With r2SCAN+rVV10, we obtain for YVI6 in R-3 a formation energy per atom of -1.07 eV/atom.
Calculations on NpSeS in Cmcm with r2SCAN yield a formation energy per atom of -1.81 eV/atom.
With r2SCAN, we obtain for tetragonal ErNi4P2 in P4_2/mnm a formation energy per atom of -0.88 eV/atom.
Calculations on tetragonal SnH4 in I-42m with rev-vdW-DF2 yield a formation energy per atom of 0.27 eV/atom.
With r2SCAN, we obtain for rhombohedral Cu3TeS3Cl in R3m a formation energy per atom of -0.31 eV/atom.
With r2SCAN, we obtain for tetragonal Hf3Os2Pt7 in P4/mmm a formation energy per atom of -0.92 eV/atom.
Calculations on monoclinic Sm4N2S3 in C2/m with PBE yield a formation energy per atom of -1.87 eV/atom.
Calculations on tetragonal LiMn2Ge2 in I4/mmm with r2SCAN yield a formation energy per atom of -0.16 eV/atom.
Calculations on orthorhombic MoO2F2 in Fmm2 with r2SCAN yield a formation energy per atom of -2.43 eV/atom. Experimentally, MoO2F2 (phase not stated) has a formation enthalpy of -1200 kJ/mol (298 K).
Calculations on BaAgCuTe2 in Pnma with r2SCAN+rVV10 yield a formation energy per atom of -0.89 eV/atom.
Calculations on orthorhombic YPd2Si in Pnma with r2SCAN yield a formation energy per atom of -1.00 eV/atom.
With r2SCAN, we obtain for hexagonal Th6ZrAu3 in P6_3mc (no spin) a formation energy per atom of -0.36 eV/atom.
With r2SCAN, we obtain for tetragonal GdGaAl3 in I4mm a formation energy per atom of -0.37 eV/atom.
Calculations on rhombohedral Gd2LuPt2 in R-3 with r2SCAN yield a formation energy per atom of -1.12 eV/atom.
Calculations on monoclinic MnSO4 in Pc with PBE yield a formation energy per atom of -1.39 eV/atom. Measurements on MnSO4 (Cmcm) find a formation enthalpy of -254.6 kcal/mol (298 K, evaluated from literature data).
With HSEsol, we obtain for AgPS3 in C2/m a formation energy per atom of -0.24 eV/atom.
With r2SCAN, we obtain for tetragonal CoOsNbO6 in P4_2nm a formation energy per atom of -1.83 eV/atom.
With r2SCAN+rVV10, we obtain for rhombohedral YBC2N2 in R-3m a formation energy per atom of -0.22 eV/atom.
With r2SCAN, we obtain for RbCu4As2 in R-3m (no spin) a formation energy per atom of -0.21 eV/atom.
With HSE06, we obtain for layered LiMoO2 in R-3m a formation energy per atom of -1.83 eV/atom.
With r2SCAN, we obtain for cubic TlBH4 in F-43m a formation energy per atom of -0.08 eV/atom.
With HSE06, we obtain for monoclinic Y2Se2S in P2_1/m a formation energy per atom of -2.16 eV/atom.
With r2SCAN, we obtain for cubic Cs2MgGe4 in F-43m a formation energy per atom of -0.23 eV/atom.
Calculations on NaCuS in P4/nmm with HSE06 yield a formation energy per atom of -0.78 eV/atom.